Relaxed structures from a DFT study of these cases:
- an O dangling bond (backed by one Si) with F in place of the O near the interface of SiO2 on Si(001) (model 2)
- an O dangling bond (backed by one Si) near the interface of SiO2 on Si(001) (model 2)

They can include metastable forms and reference structures, such as a clean host or a free molecule. Learned potentials proposed many of the starting structures, and made any amorphous part.

A periodic cell (FH5O83Si167), relaxed in r2SCAN:
256
Lattice="12.1738 0 0 0 12.1738 0 0.0833 -0.0539 29.9199" pbc="T T T"
H 12.136 8.186 0.057
Si 9.073 6.96 0.195
Si 7.024 10.744 0.542
Si 4.127 5.253 0.671
O 7.851 7.919 0.683
Si 0.927 0.403 0.828
O 8.636 5.561 0.887
H 3.52 1.236 1.117
Si 10.06 2.999 1.083
O 3.898 6.808 1.059
Si 11.17 7.756 1.085
O 2.043 11.419 1.14
Si 4.907 1.762 1.205
Si 0.025 4.084 1.208
Si 10.905 11.635 1.266
Si 7.316 8.842 1.948
O 2.989 9.099 1.883
Si 6.141 0.056 2.207
Si 8.739 4.594 2.21
Si 1.134 2.331 2.301
Si 4.74 3.755 2.369
Si 12.06 6.061 2.449
Si 3.55 7.652 2.413
Si 9.917 1.146 2.482
Si 10.996 9.648 2.47
Si 2.514 10.562 2.453
Si 6.743 4.276 3.523
Si 5.59 8.004 3.514
Si 7.924 0.66 3.632
Si 9.033 9.187 3.624
Si 4.353 11.497 3.614
Si 2.959 3.004 3.68
Si 1.8 6.672 3.694
Si 10.275 5.458 3.807
Si 0.639 10.22 3.828
Si 11.644 1.811 3.874
Si 6.132 6.124 4.894
Si 3.678 1.163 4.976
Si 7.311 2.481 4.984
Si 2.393 4.838 5.048
Si 9.641 7.345 5.041
Si 4.939 9.717 5.019
Si 8.491 10.995 5.017
Si 0.049 12.105 5.128
Si 10.97 3.657 5.152
Si 1.225 8.424 5.164
Si 5.489 1.831 6.347
Si 4.292 5.478 6.307
Si 1.895 0.562 6.418
Si 9.112 3.034 6.423
Si 7.859 6.7 6.403
Si 11.503 7.884 6.43
Si 3.103 9.091 6.403
Si 6.706 10.36 6.406
Si 10.335 11.539 6.403
Si 0.616 4.27 6.482
Si 6.098 0.013 7.739
Si 4.883 3.658 7.716
Si 3.682 7.269 7.745
Si 9.74 1.193 7.761
Si 1.25 2.398 7.77
Si 8.501 4.871 7.765
Si 12.143 6.087 7.817
Si 7.282 8.528 7.767
Si 10.939 9.725 7.779
Si 2.483 10.918 7.774
Si 7.923 0.584 9.112
Si 11.585 1.777 9.118
Si 3.068 3.036 9.115
Si 6.689 4.248 9.126
Si 1.834 6.712 9.121
Si 5.467 7.915 9.132
Si 9.111 9.117 9.124
Si 0.622 10.33 9.114
Si 4.294 11.571 9.12
Si 10.32 5.459 9.155
Si 3.669 1.202 10.493
Si 7.291 2.389 10.468
Si 10.946 3.597 10.466
Si 2.443 4.872 10.458
Si 6.101 6.097 10.478
Si 9.728 7.315 10.491
Si 1.227 8.533 10.507
Si 4.873 9.755 10.491
Si 8.529 10.944 10.491
Si 12.196 12.132 10.511
Si 9.119 2.959 11.817
Si 0.603 4.247 11.79
Si 4.275 5.481 11.818
Si 6.699 10.365 11.844
Si 1.86 0.563 11.876
Si 5.486 1.79 11.868
Si 7.913 6.728 11.854
Si 11.547 7.936 11.855
Si 3.046 9.184 11.866
Si 10.365 11.501 11.872
Si 1.25 2.438 13.142
Si 8.503 4.823 13.095
Si 12.125 6.068 13.132
Si 3.689 7.334 13.143
Si 9.713 1.133 13.213
Si 4.905 3.655 13.177
Si 7.353 8.598 13.223
Si 10.981 9.718 13.325
Si 6.037 12.124 13.265
Si 2.432 10.942 13.351
Si 1.803 6.736 14.382
Si 11.6 1.792 14.453
Si 3.084 3.035 14.501
Si 6.742 4.265 14.53
Si 10.273 5.425 14.468
Si 5.519 7.956 14.514
Si 7.872 0.515 14.602
Si 9.138 9.162 14.709
Si 0.6 10.343 14.768
Si 4.27 11.497 14.751
Si 2.544 4.978 15.692
Si 10.971 3.597 15.78
Si 6.354 6.199 15.819
Si 7.401 2.442 15.855
Si 9.404 7.109 15.877
Si 12.15 0.14 16.02
Si 3.669 1.279 15.962
Si 1.159 8.345 15.977
Si 4.86 9.565 16.118
Si 8.489 10.981 16.163
O 7.869 6.65 16.44
Si 0.612 4.479 16.95
Si 4.222 6.027 17.035
Si 11.488 7.283 17.137
Si 5.566 1.983 17.2
Si 9.352 2.602 17.191
Si 10.102 0.273 17.255
Si 1.798 0.902 17.344
Si 3.211 8.22 17.294
Si 6.748 9.951 17.548
O 12.127 5.848 17.605
O 5.308 3.324 18.088
H 2.165 11.947 18.236
O 6.034 0.843 18.252
Si 1.456 2.989 18.507
O 11.337 8.077 18.541
O 9.135 3.372 18.652
Si 4.261 4.394 18.704
O 3.003 8.531 18.9
O 2.881 3.599 19.042
Si 6.023 11.603 19.022
O 9.897 10.16 19.181
O 8.834 7.839 19.432
Si 7.279 8.383 19.354
Si 10.485 11.651 19.412
O 6.253 7.112 19.497
Si 10.24 8.64 19.561
O 4.528 11.379 19.622
O 0.461 2.899 19.785
O 12.056 11.669 19.867
O 4.869 4.928 20.105
Si 8.899 3.208 20.251
O 7.062 11.692 20.268
O 7.888 1.978 20.506
Si 2.943 8.333 20.508
H 7.055 9.195 20.572
O 9.645 0.068 20.67
Si 5.377 6.358 20.656
O 2.323 0.025 20.809
Si 8.114 0.468 21.035
O 10.307 2.886 20.973
O 8.24 4.5 20.981
O 4.07 7.264 20.999
O 1.443 7.922 20.951
O 10.969 8.662 20.994
Si 3.656 11.277 20.975
Si 11.892 2.737 21.201
O 3.254 9.739 21.223
Si 0.747 12.091 21.184
Si 12.197 7.907 21.731
O 0.158 1.296 21.784
O 11.726 6.365 21.795
O 6.309 5.999 21.94
O 4.557 11.736 22.228
O 0.145 3.841 22.284
Si 7.334 4.786 22.31
O 0.65 10.96 22.308
H 7.926 0.351 22.483
O 6.575 3.414 22.746
Si 12.018 5.276 22.937
O 0.113 8.615 23.197
O 8.24 5.214 23.591
Si 12.212 10.194 23.574
O 1.159 5.777 23.715
Si 4.591 0.017 23.772
O 4.947 1.586 23.767
O 10.699 10.733 23.797
O 10.814 5.283 23.996
Si 6.107 2.645 24.097
O 3.13 11.917 24.417
Si 9.427 4.787 24.616
O 5.701 11.407 24.629
O 7.328 1.847 24.818
O 9.548 3.173 24.755
O 8.191 10.626 24.776
O 5.531 6.362 24.945
O 6.282 8.88 24.937
O 0.95 10.494 24.887
Si 9.71 11.086 25.03
O 5.498 3.749 25.093
O 3.199 5.124 25.081
O 9.654 0.529 25.232
Si 1.624 5.397 25.198
Si 6.707 10.384 25.348
Si 8.822 1.907 25.448
Si 4.726 5.081 25.527
Si 2.371 10.993 25.497
O 0.877 3.995 25.612
Si 6.011 7.6 25.869
O 3.292 9.729 25.908
O 9.221 5.481 26.067
O 1.273 6.628 26.189
O 10.291 10.174 26.232
F 2.763 2.451 26.457
Si 1.274 2.907 26.739
O 7.36 7.242 26.682
O 0.376 1.551 26.848
O 4.839 7.917 26.937
O 2.13 11.811 26.87
O 8.74 2.208 27.032
O 6.652 10.518 26.98
O 4.76 5.171 27.138
Si 8.283 6.05 27.261
Si 3.714 9.003 27.303
O 11.998 8.481 27.492
Si 1.08 7.423 27.59
Si 11.112 9.853 27.575
Si 0.871 0.223 27.687
O 7.337 4.836 27.772
O 2.407 8.295 27.94
O 12.009 11.175 27.86
O 5.535 2.914 28.068
O 1.223 3.672 28.134
Si 5.805 4.502 28.159
O 5.502 0.284 28.263
O 4.401 10.054 28.339
Si 5.823 10.86 28.362
O 9.315 0.13 28.485
Si 8.876 1.69 28.542
O 9.151 6.646 28.499
O 0.909 6.253 28.716
O 9.996 9.764 28.771
Si 5.877 1.666 29.032
O 1.247 0.742 29.174
O 7.474 1.74 29.337
Si 1.329 4.774 29.296
O 9.879 2.633 29.392
O 5.511 5.113 29.621
Si 9.392 11.08 29.587
O 2.887 4.743 29.772

A periodic cell (FH5O83Si167), relaxed in HSE06:
256
Lattice="12.1738 0 0 0 12.1738 0 0.0833 -0.0539 29.9199" pbc="T T T"
H 12.113 8.166 0.079
Si 9.055 6.95 0.224
Si 7.029 10.741 0.555
Si 4.115 5.249 0.684
O 7.838 7.912 0.709
Si 0.926 0.399 0.85
O 8.625 5.558 0.925
Si 10.05 2.999 1.109
O 3.901 6.798 1.089
Si 11.152 7.748 1.111
H 3.519 1.227 1.167
Si 4.908 1.752 1.232
Si 0.011 4.087 1.236
O 2.043 11.423 1.17
Si 10.909 11.629 1.295
O 2.987 9.096 1.906
Si 7.312 8.843 1.967
Si 6.149 0.05 2.224
Si 8.737 4.591 2.243
Si 1.129 2.332 2.313
Si 4.742 3.751 2.38
Si 3.548 7.65 2.433
Si 9.92 1.143 2.502
Si 12.049 6.061 2.477
Si 10.994 9.641 2.493
Si 2.515 10.558 2.473
Si 6.74 4.272 3.543
Si 5.588 8.008 3.53
Si 7.926 0.658 3.649
Si 9.029 9.187 3.64
Si 4.357 11.493 3.626
Si 2.959 3.001 3.686
Si 1.796 6.672 3.71
Si 10.271 5.457 3.833
Si 0.639 10.216 3.844
Si 11.646 1.811 3.888
Si 6.131 6.124 4.904
Si 3.679 1.161 4.98
Si 7.309 2.478 4.997
Si 4.939 9.717 5.033
Si 8.492 10.994 5.03
Si 2.392 4.834 5.055
Si 9.637 7.347 5.056
Si 0.049 12.103 5.137
Si 10.971 3.654 5.167
Si 1.225 8.422 5.178
Si 4.292 5.476 6.31
Si 1.896 0.561 6.42
Si 5.488 1.829 6.353
Si 9.112 3.031 6.431
Si 7.856 6.699 6.412
Si 11.501 7.883 6.438
Si 3.104 9.091 6.411
Si 6.706 10.36 6.415
Si 10.337 11.537 6.41
Si 0.619 4.269 6.489
Si 6.097 0.013 7.741
Si 4.883 3.658 7.717
Si 3.682 7.267 7.747
Si 9.741 1.191 7.764
Si 1.252 2.396 7.771
Si 8.501 4.87 7.768
Si 12.143 6.086 7.82
Si 7.28 8.528 7.771
Si 10.939 9.725 7.783
Si 2.483 10.918 7.776
Si 7.923 0.582 9.11
Si 11.587 1.775 9.115
Si 3.069 3.036 9.113
Si 6.688 4.246 9.124
Si 1.835 6.712 9.119
Si 5.466 7.914 9.131
Si 9.11 9.116 9.124
Si 0.622 10.33 9.113
Si 4.293 11.571 9.118
Si 10.32 5.458 9.154
Si 3.67 1.202 10.488
Si 7.29 2.386 10.461
Si 10.946 3.595 10.458
Si 2.444 4.872 10.451
Si 6.102 6.097 10.472
Si 9.728 7.314 10.487
Si 1.227 8.533 10.502
Si 4.872 9.756 10.485
Si 8.529 10.943 10.485
Si 12.197 12.131 10.505
Si 9.12 2.955 11.804
Si 0.603 4.248 11.778
Si 4.276 5.481 11.808
Si 7.912 6.728 11.846
Si 11.547 7.937 11.846
Si 6.697 10.367 11.832
Si 1.861 0.562 11.866
Si 5.488 1.788 11.859
Si 3.046 9.186 11.857
Si 10.366 11.499 11.862
Si 1.249 2.439 13.124
Si 8.503 4.818 13.077
Si 12.124 6.067 13.117
Si 3.691 7.335 13.128
Si 9.713 1.13 13.198
Si 4.908 3.655 13.161
Si 7.353 8.601 13.206
Si 10.983 9.72 13.313
Si 2.433 10.942 13.338
Si 6.035 12.123 13.254
Si 11.6 1.79 14.432
Si 10.274 5.418 14.447
Si 1.802 6.739 14.36
Si 3.085 3.035 14.476
Si 6.746 4.26 14.511
Si 5.52 7.96 14.495
Si 7.874 0.511 14.584
Si 9.136 9.165 14.688
Si 4.268 11.496 14.738
Si 0.603 10.344 14.754
Si 2.548 4.981 15.661
Si 7.402 2.435 15.836
Si 10.972 3.592 15.759
Si 6.361 6.201 15.787
Si 9.403 7.108 15.842
Si 3.666 1.283 15.938
Si 12.155 0.145 15.997
Si 1.159 8.343 15.956
Si 4.861 9.564 16.103
Si 8.49 10.981 16.143
O 7.873 6.651 16.405
Si 0.616 4.481 16.916
Si 4.23 6.032 16.992
Si 11.484 7.28 17.103
Si 10.107 0.272 17.223
Si 5.562 1.986 17.175
Si 9.352 2.596 17.167
Si 1.795 0.923 17.322
Si 3.211 8.212 17.268
Si 6.746 9.963 17.531
O 12.119 5.845 17.557
O 5.315 3.339 18.041
O 6.003 0.85 18.238
H 2.164 11.976 18.221
Si 1.467 3.013 18.484
O 11.327 8.053 18.514
O 9.127 3.355 18.63
Si 4.276 4.409 18.665
O 2.995 8.491 18.878
O 2.898 3.618 18.999
Si 6.017 11.614 19.008
O 9.946 10.161 19.141
Si 7.282 8.408 19.347
O 8.834 7.868 19.426
Si 10.504 11.658 19.381
O 6.261 7.137 19.494
Si 10.254 8.641 19.538
O 4.535 11.373 19.625
O 0.492 2.95 19.776
O 12.069 11.704 19.847
O 4.884 4.943 20.062
Si 8.912 3.205 20.231
O 7.067 11.704 20.241
O 7.907 1.977 20.508
Si 2.942 8.311 20.487
O 9.649 0.059 20.631
Si 5.389 6.362 20.638
H 7.057 9.229 20.557
O 2.332 0.018 20.803
O 10.33 2.889 20.929
O 1.449 7.895 20.945
Si 8.127 0.461 21.014
O 8.257 4.491 20.972
O 4.078 7.258 20.986
O 10.988 8.66 20.966
Si 3.655 11.261 20.969
Si 11.912 2.768 21.179
O 3.24 9.725 21.187
Si 0.755 12.115 21.168
Si 12.205 7.913 21.724
O 0.189 1.331 21.756
O 11.713 6.383 21.825
O 6.321 5.986 21.916
O 4.543 11.693 22.237
O 0.13 3.863 22.28
Si 7.348 4.78 22.296
O 0.625 10.999 22.299
H 7.948 0.323 22.46
O 6.587 3.414 22.74
Si 12.007 5.286 22.956
O 0.125 8.645 23.175
O 8.25 5.207 23.578
Si 12.217 10.217 23.566
O 4.977 1.562 23.731
O 1.147 5.776 23.737
Si 4.606 0 23.77
O 10.704 10.739 23.816
O 10.81 5.281 24.02
Si 6.108 2.643 24.082
O 3.157 11.928 24.444
Si 9.417 4.793 24.629
O 5.719 11.391 24.621
O 7.326 1.867 24.828
O 9.541 3.184 24.789
O 8.201 10.614 24.8
O 0.968 10.512 24.867
O 5.553 6.349 24.958
O 6.295 8.871 24.959
Si 9.715 11.09 25.046
O 5.458 3.736 25.06
O 3.198 5.162 25.084
O 9.641 0.533 25.236
Si 1.622 5.403 25.216
Si 6.714 10.376 25.361
Si 8.815 1.911 25.466
Si 4.724 5.077 25.521
Si 2.376 11.003 25.504
O 0.901 3.993 25.637
Si 6.009 7.591 25.884
O 3.282 9.736 25.926
O 9.192 5.496 26.073
O 1.256 6.624 26.211
O 10.301 10.19 26.251
F 2.765 2.465 26.53
O 7.342 7.242 26.724
Si 1.272 2.916 26.778
O 0.381 1.558 26.881
O 4.816 7.904 26.926
O 2.121 11.817 26.874
O 6.643 10.525 26.989
O 8.735 2.19 27.053
O 4.762 5.146 27.129
Si 8.267 6.046 27.284
Si 3.708 8.997 27.309
O 11.997 8.489 27.512
Si 1.072 7.426 27.606
Si 11.114 9.862 27.594
Si 0.874 0.224 27.708
O 7.324 4.828 27.787
O 2.402 8.293 27.947
O 12.015 11.178 27.88
O 5.528 2.902 28.092
O 1.186 3.688 28.164
Si 5.793 4.489 28.166
O 5.478 0.269 28.291
O 4.411 10.028 28.351
Si 5.82 10.852 28.375
O 9.328 0.137 28.525
O 9.133 6.628 28.53
Si 8.867 1.687 28.567
O 0.901 6.266 28.74
O 10.002 9.774 28.789
Si 5.862 1.651 29.051
O 1.25 0.73 29.197
O 7.458 1.714 29.347
Si 1.308 4.788 29.324
O 9.848 2.643 29.422
O 5.484 5.107 29.619
Si 9.399 11.081 29.614
O 2.862 4.749 29.806
